DFT results

Calculations on 2 F added to a regular Si-Si bond near the interface of SiO<sub>2</sub> on Si-strained Si<sub>0.75</sub>Ge<sub>0.25</sub>(001) (1.6 Å into the Si0.75Ge0.25 from interface 1) with HSE06 (remark: one site in one model; its depth differs with its charge; not checked against measurements) yield a binding energy (positive if bound) relative to 2 separate atoms of interstitial F 8.4 Å into the Si0.75Ge0.25 (Fermi level at the VBM of Si0.75Ge0.25) of 3.17 eV, a binding energy (positive if bound) relative to 2 separate atoms of interstitial F 8.4 Å into the Si0.75Ge0.25 (Fermi level at mid-gap of Si0.75Ge0.25) of 4.08 eV and a binding energy (positive if bound) relative to 2 separate atoms of interstitial F 8.4 Å into the Si0.75Ge0.25 (Fermi level at the CBM of Si0.75Ge0.25) of 3.61 eV.